{"formula": "Ca5Ge3 on Si(110)", "xc": "r²SCAN", "interface energy [J/m²]": 0.523}
{"formula": "ErAs on Cd2SeTe(001)", "xc": "r²SCAN", "interface energy [J/m²]": -0.292}